Computed values

scalar-relativistic r²SCAN gives a single gas-phase pair of neutral K and Pb atoms (lowest state found, a positive value means Pb is the positive end of the dipole) a dipole moment at R = 0.3 Å of 3.26 D, a dipole moment at R = 0.35 Å of 3.43 D, a dipole moment at R = 0.4 Å of 1.51 D, a dipole moment at R = 0.45 Å of -1.51 D, a dipole moment at R = 0.5 Å of -2.42 D and a dipole moment at R = 0.6 Å of -3.72 D.

scalar-relativistic ωB97M-V gives an isolated pair of neutral Fe and Bi atoms (lowest electronic state found, relative to the separate atoms) (remark: not checked against measurements; lacks spin-orbit coupling, which matters here) an interatomic potential at 1.6 Å of 15.12 eV, an interatomic potential at 1.8 Å of 5.525 eV, an interatomic potential at 2 Å of 1.379 eV, an interatomic potential at 2.2 Å of -0.340 eV and an interatomic potential at 2.4 Å of -0.948 eV.

harmonic transition-state theory on RPBE//rev-vdW-DF2 predicts that the reaction Ru(chd)* → Ru* + chd* on Ru(10-15) (chd: 1,3-cyclohexadiene) has a log₁₀ of the forward rate constant k_f (s⁻¹) at 200 °C of 7.1, a log₁₀ of the forward rate constant k_f (s⁻¹) at 300 °C of 8.2, a log₁₀ of the forward rate constant k_f (s⁻¹) at 400 °C of 8.9 and a log10 of the site-normalized backward rate constant in s⁻¹ at unit coverages, 300 °C of 7.6.

binary-encounter-Bethe (BEB) theory on Hartree-Fock orbitals with an ωB97M-V threshold gives gaseous GeCl2(C2H4) (name: dichloro(ethylene)germanium) (remark: not checked against measurements) a peak total electron-impact ionisation cross-section of 14.7 Å² and an electron energy at the ionization cross section maximum of 68 eV.

HSE06 ΔSCF on r²SCAN+rVV10 geometries predicts that a C atom (bonded to O and 2 C, and to O of the surface) of intact adsorbed hexafluoroacetylacetone (enol) on amorphous InGaZnO4 with 6.9 OH per nm² (coverage 0.86 per nm²) (remark: not checked against measurements; one small patch, and a learned potential made the glass; the surface is metastable, as it has a lower form; at best metastable, as a reacted form is lower; a bond of the surface opens) has a change in carbon 1s binding energy from that of carbon bonded to O and 2 C in gaseous hexafluoroacetylacetone at heavy-atom distances of 1.23, 1.43 and 1.54 Å of -0.99 eV.

CCSD(T)//PBE0-D3(BJ) predicts that the gas-phase reaction AlMe2Cl + HF → AlMeFCl + CH4 has a ΔH_rxn at 298 K of -184.1 kJ/mol.

r2SCAN meta-GGA gives LaPdSb in P63/mmc (r2SCAN structure) (remark: without dispersion, so weakly bound layers or chains may lie too far apart; its Fermi surface is small, so slight doping could change this greatly) a Sharvin conductance per unit area through the (0001) plane of 0.0295 ×10¹⁵ S/m², a Sharvin conductance per unit area through the (10-10) plane of 0.0577 ×10¹⁵ S/m², a Sharvin conductance per unit area through the (11-20) plane of 0.0578 ×10¹⁵ S/m² and a Sharvin conductance per unit area through the (10-11) plane of 0.0539 ×10¹⁵ S/m².

HSE06 hybrid DFT gives the Ge–H complex (Ge_{Ga}–H_{i}) in GaN (N↑ − N↓ equivalent to 1 μB at q = +1 and 0 μB at q = 0, higher-lying local minimum at q = +1) (remark: one charge is never the lowest (negative U); the pair isn't bound at some charges; such values missed their lab check) a reorganization energy in charge state +1, from the optimized geometry of charge state 0 of 1.00 eV, a Huang–Rhys factor S for relaxation in charge state +1 from the geometry of charge state 0 of 24, a ħω_eff, charge state q = +1, along the +1/0 configuration coordinate of 38 meV, a reorganization energy in charge state 0, from the optimized geometry of charge state +1 of 1.24 eV, a Huang–Rhys factor S for relaxation in charge state 0 from the geometry of charge state +1 of 24 and a ħω_eff, charge state q = 0, along the +1/0 configuration coordinate of 50 meV.

HSE06 on r²SCAN geometries predicts that an O atom (bonded to 1 In, 1 Ga and 2 Zn; 3.12 Å from the defect) at interstitial H (charge +1; as a hydroxyl; nearest metals Zn at 2.6 Å, In at 2.6 Å, In at 2.8 Å, Zn at 2.8 Å and Ga at 3.0 Å) in amorphous In-Ga-Zn-O (In:Ga:Zn = 1:1:2) (remark: such values missed their lab check; a learned potential made the glass) has a C_Q(¹⁷O) of 2.19 MHz.

r²SCAN+rVV10 predicts that the removal of one surface atom as Cu(g) on N/Cu(111) with 9.1 N atoms nm⁻² adsorbed on the originally clean surface (0.66 nm² slab cell) (remark: not checked against measurements; a rebuilt layer, which a real surface needn't reach; an upper bound; r2SCAN+rVV10's magnetism here may be an artefact) has a ΔE_rem (minimum over sites found, any ligands supplied by the surface) of 4.51 eV.

When Rb (Im-3m) is measured, a = 5.7 Å (bcc, A2, 273 K). RPBE gives body-centered cubic Rb a cell length a of 5.861 Å.

r²SCAN-D4//ωB97X-D3(BJ) predicts that dissociative electron attachment to gas-phase SnH2(AsH3) yielding SnH(AsH3)⁻ + H (remark: not checked against measurements) has a thermodynamic threshold (T = 0 K) of 1.64 eV.

transition-state theory on r²SCAN+rVV10 gives the reaction Ru(dmbd)(CO)3 → Ru(dmbd)(CO)2* + CO* (Ru(dmbd)(CO)3 = tricarbonyl(2,3-dimethylbutadiene)ruthenium) at a full inhibitor layer of butylphosphonic acid (bound by BuPO3H2 → PC4H10O3* + ½ H2; 5.6 per nm²), less one molecule per cell, on bare TiN(100) (1.78 nm² cell, gas at 10 Pa) (remark: not checked against measurements; from a constrained structure, not a true saddle; with estimated vibrations) a log10 of the reaction probability per surface collision at 250 °C of -44.9.

PBE0-D3(BJ)//ωB97X-D3(BJ) predicts that the gas-phase bond fission of CH2Br2 yielding CHBr2 + H (remark: not checked against measurements) has a bond dissociation energy D_0 of 3.95 eV.

B2GP-PLYP-D3(BJ)//ωB97X-D3(BJ) gives the dissociative attachment process e + GeCl3(OSiH3) → Cl⁻ + GeCl2(OSiH3) in the gas phase (remark: not checked against measurements) a thermodynamic threshold (T = 0 K) of 0.36 eV.

harmonic transition-state theory on optB88-vdW//rev-vdW-DF2 gives bond cleavage in TaCl3* yielding TaCl2* + Cl* on ε-TaN(10-11) terminated by N atoms (remark: the same calculation in rev-vdW-DF2 missed its lab check on barriers) a log₁₀ of the forward rate constant k_f (s⁻¹) at 200 °C of 9.4, a log₁₀ of the forward rate constant k_f (s⁻¹) at 300 °C of 10.0, a log₁₀ of the forward rate constant k_f (s⁻¹) at 400 °C of 10.3, a log10 of the site-normalized backward rate constant in s⁻¹ at unit coverages, 300 °C of 5.9 and a log10 of the reaction probability per incident gas molecule at 300 °C of 0.0.

r²SCAN+rVV10 gives the reaction Si-O + HCl → Si-Cl + H-O of one molecule with one Si-O bond in amorphous phase of Si2N2O (at one 1.63 Å bond picked for a low transition state and for a low product, with the attacked Si bonded to 3 O and 1 N, and the leaving O to 2 Si at an angle of 120° to the bond, at the transition state) (remark: a learned potential made the glass; the attacked bond doesn't fully break) an imaginary frequency ω_i of the unstable mode in an otherwise rigid glass of 9 cm⁻¹, a distance between the attacked Si and the leaving O of 1.74 Å, an internuclear distance r between the attacked silicon and the chlorine of the attacking molecule of 2.84 Å, a Cl–H distance (Cl from the molecule, H the transferred atom) of 1.66 Å and a d(O_leaving–H_transferred) of 1.10 Å.

rev-vdW-DF2 predicts that adjacent S vacancies on opposite sides of the layer in free-standing monolayer 1T-SnS2 (remark: depends on the cell's size; not checked against measurements) has a pairing energy for neutral defects (positive = bound) of 1.17 eV.

DD-PBE0 on HSE06 geometries gives the Sn–F complex (Sn_{Si}–F_{i}) in Si (charge 0, spin 1/2, about Cs symmetry, nucleus: Si with 4 Si at 2.33 to 2.36 Å, 5.44 Å from the atom with the most spin) (remark: this charge is never the stable one; probably depends on the cell's size) a N↑ − N↓ in the atom's Voronoi cell of 0.015 electrons.

one-shot HSE06 on r²SCAN+rVV10 orbitals and geometries gives an unsupported MgO(110) film (NaCl structure, Fm-3m, 10 cation layers) (2×2 cell, with 1 × (O replaced by 2 Cl) on each face per 50 Å² cell) (remark: this method missed its lab check; the k-mesh can miss a band edge) an ionization energy (IE) from the bulk VBM to the mean vacuum level of the two faces of 7.87 eV.

PBE0-D3(BJ)/SMD//B3LYP-D4 gives aqueous Ge-O scission with HF2⁻ as the etching species (Ge(OH)3-OGeH3 cluster for GeO2) (with 3 extra explicit water molecules and 1 M etchant, via an associative route) (remark: this method missed its lab check) a Gibbs free energy of the product complex relative to the separated reactants at 25 °C of -0.7 kJ/mol.

r2SCAN meta-GGA gives Sc- and Nb-codoped o-HfO2 (Pca2₁), Sc at 12.5% and Nb at 12.5% of the cation sublattice (unstressed, a single quasi-random Hf24Sc4Nb4O64 supercell, uniform P reversal in which polar and spacer layers trade places) (remark: the same calculation in r2SCAN+rVV10 missed its lab check; real films switch at far lower fields) an E_c,int from the path's maximum slope, forward direction of 17.2 MV/cm and an intrinsic switching field from the maximum slope of the energy path, backward of 21.4 MV/cm.

HISS gives a vacancy of N in wurtzite AlN in P63mc (net spin 0 μB at charge +1 and 1 μB at charge 0) (remark: such values missed their lab check) an emission bandwidth at 0 K for electron capture by a center of charge +1 of 0.52 eV and an emission bandwidth at 0 K for hole capture by a center of charge 0 of 0.59 eV.

PBE0-D3(BJ)//ωB97X-D3(BJ) gives dissociative electron attachment to gas-phase SnFBr3 yielding SnBr3⁻ + F (remark: not checked against measurements) a thermodynamic threshold (T = 0 K) of 0.43 eV.